{"compound": "Mg7Zn56GeO64", "space_group": "Cm, #8", "method": "DFT-r2SCAN", "magnetic moment [Bohr magnetons per atom]": 0.00}
{"compound": "Sc3O4", "space_group": "Cmmm", "method": "r2SCAN+rVV10", "cell volume per atom [Å^3/atom]": 12.0}
{"compound": "PdIn2", "space_group": "Fm-3m", "system": "(331) surface", "method": "r2SCAN+rVV10", "vacuum work function [eV]": 4.34}
{"compound": "LaSc7In24S48 (lanthanum scandium indium sulfide)", "space_group": "R3, #146", "method": "r2SCANh", "computed VBM–CBM gap [eV]": 2.40}
{"compound": "Mo3Zn3N", "space_group": "Fd-3m", "method": "DFT-r2SCAN", "lowest antisite pair formation energy [eV]": 2.06}
{"compound": "HfNbC2 (hafnium niobium carbide)", "space_group": "R-3m, #166", "system": "(10-14) surface", "method": "DFT-r2SCAN", "r2SCAN molecular adsorption energy of NH3 [eV]": -0.92}
{"compound": "intermetallic CaAg2Bi2 (010)", "space_group": "Cmcm, #63", "method": "DFT-r2SCAN", "surface energy per unit area [J/m^2]": 0.44}
{"compound": "intermetallic Nb3Mo5", "space_group": "Im-3m, #229", "method": "DFT-r2SCAN", "shear modulus μ [GPa]": 98, "E-modulus [GPa]": 259}
{"compound": "intermetallic PrPt2Zn4 (100)", "space_group": "P42/mnm, #136", "method": "DFT-r2SCAN", "vacuum work function [eV]": 3.19}
{"compound": "FeVTe2 (iron vanadium telluride)", "space_group": "P21/c, #14", "method": "r2SCAN+rVV10", "remark": "the magnetic order is undecided", "largest atom-resolved magnetic moment [μB]": 2.90, "spontaneous magnetization [T]": 0.00}
{"compound": "Rh3BSb", "space_group": "P63/mmc, #194", "method": "DFT-r2SCAN", "enthalpy of formation [eV per atom]": -0.40}
{"compound": "ordered Mg0.5Cd0.25Zn0.25S", "space_group": "I-42m, #121", "method": "DFT-r2SCAN", "incompressibility [GPa]": 64}
{"compound": "Rb2PdSe2 (rubidium palladium selenide)", "space_group": "Immm, #71", "system": "neutral Se monovacancy", "method": "r2SCAN+rVV10", "net moment change per monovacancy (ΔM_vac) [μB]": 0.00}
{"compound": "Bi2SeS2", "space_group": "R-3m, #166", "method": "DFT-HSE06", "computed minimum vertical gap between the valence and conduction bands [eV]": 1.35, "computed band gap with SOC [eV]": 0.61}
{"compound": "CaAuGe (calcium gold germanide)", "space_group": "Pnma, #62", "method": "a learned potential, on slabs that it relaxed and DFT didn't", "mean surface energy γ of the equilibrium morphology (slabs relaxed by ML force field, not by DFT) [J/m^2]": 1.07, "area fraction of the dominant facet family in the Wulff shape (MLIP-relaxed slabs, no DFT relaxation) [%]": 34, "flatness of the Wulff construction from slabs optimized with a machine-learned interatomic potential and not with DFT": 1.187, "elongation of the Wulff construction from slabs optimized with a machine learning interatomic potential but not with DFT": 1.13, "ECS sphericity from MLFF-relaxed slabs without DFT relaxation": 0.94}
{"compound": "Hf3C2O", "space_group": "C2/m, #12", "method": "the RPA on formation and cohesion (on r2SCAN's orbitals)", "RPA-calculated E_form [eV per atom]": -1.64, "RPA cohesive energy [eV per atom]": 7.59}
{"compound": "Mg2GeSe4", "space_group": "Pnma, #62", "method": "DFT-HSE06", "computed minimum vertical gap between the valence and conduction bands [eV]": 2.54, "computed band gap with SOC [eV]": 2.28, "lab value": "band gap = 2.02 eV (orthorhombic, single crystal)"}
{"compound": "ZnAlBS4", "space_group": "I-4, #82", "method": "r2SCAN+rVV10", "shear modulus μ [GPa]": 36, "E-modulus [GPa]": 93}
{"compound": "Sc4AlN3 (scandium aluminum nitride)", "space_group": "P63/mmc, #194", "method": "DFT-r2SCAN", "theoretical density [g/cc]": 3.76, "energy relative to competing phases [meV per atom]": 38, "cohesive energy E_c [eV per atom]": 5.99, "D(E_F) [per eV per atom]": 0.25}
{"compound": "ordered CuGa0.5Al0.5Te2", "space_group": "I-42m, #121", "method": "r2SCAN+rVV10", "enthalpy of formation [eV per atom]": -0.35}
{"compound": "BaRh2Si9 (barium rhodium silicide)", "space_group": "C2/c, #15", "method": "DFT-HSE06", "computed VBM–CBM gap [eV]": 0.34}
{"compound": "FeSbTe", "space_group": "P21/c, #14", "method": "DFT-r2SCAN", "theoretical density [g/cc]": 7.91, "energy relative to competing phases [meV per atom]": 82, "cohesive energy E_c [eV per atom]": 3.17, "D(E_F) [per eV per atom]": 0.13, "lab value": "density = 7.97 g/cm³ (arsenopyrite type, 298 K, X-ray density)"}
{"compound": "B4 zinc monoxide", "method": "DFT-HSE06", "enthalpy of formation [eV per atom]": -1.54, "lab value": "formation enthalpy = -348.28 kJ/mol (zincite, 298 K)"}
{"compound": "RbYTe2 (rubidium yttrium telluride)", "space_group": "R-3m, #166", "method": "DFT-HSE06", "computed minimum vertical gap between the valence and conduction bands [eV]": 2.98}